Calculated properties

Crystal & System & Functional & Remark & Electron affinity measured from the bulk E$_{C}$ to the mean of the two surface vacuum levels [eV] \\
\hline
free-standing (111) slab of monoclinic (P21/c) ZrO$_{2}$ with 5 cation layers & with 2 × (O replaced by NH) on each face per 49 Å² cell & one-shot HSE06 on r2SCAN+rVV10 orbitals and geometries & not checked against measurements; sensitive to the arrangement of H; the k-mesh can miss a band edge & 1.71 \\
free-standing (100) slab of monoclinic (P21/c) HfO$_{2}$ with 8 cation layers & bare & r2SCAN+rVV10 & not checked against measurements; the k-mesh can miss a band edge & 3.37 \\
a free-standing (-101) film of 8 cation layers cut from monoclinic (P21/c) Hf0.5Zr0.5O2 & Hf and Zr in alternate planes, with 1 × (O replaced by 2 F) on each face per 35 Å² cell & HSE06 on r2SCAN+rVV10 geometries & not checked against measurements; the k-mesh can miss a band edge & 4.11 \\